Calculated properties

- Mg2MnSe3 (space group Imm2), (100) surface, 8.4 Å film: HSE06 (remark: not the ground state) computed band gap Eg 3.19 eV
- Mg3RhAg2 (space group P-3m1), neutral missing rhodium atom, 48-atom supercell, referenced to the pure elements: r2SCAN formation energy 1.16 eV
- Na2InRhSe4 (space group P2/m): LDA (remark: doubtful: it includes the strain energy of another functional's geometry) ΔE_mix vs. R-3m NaRhSe2 and R-3m NaInSe2 16.07 meV/atom
- Ba3MnN3 (space group P63/m): optPBE-vdW (remark: doubtful: it includes the strain energy of another functional's geometry) formation enthalpy -0.87 eV atom⁻¹
- BeHgPb2S4 (space group P-42m): r2SCAN electron effective mass m* 0.44 m_e
- MoCoGa(110) surface (space group F-43m), film thickness 7.9 Å: r2SCAN+rVV10 electron work function 4.54 eV
- ZrNi2Sn(11-20) surface (space group P63/mmc), film thickness 10.6 Å: LDA average DOS within approximately ±0.2 eV of the Fermi level 0.750 states/eV per atom
- AgAlS2(100) surface (space group Pna21), film thickness 6.6 Å: HSE06 computed band gap Eg 3.19 eV; vs expt.: bulk AgAlS2 (chalcopyrite, I-42d): band gap = 3.13 eV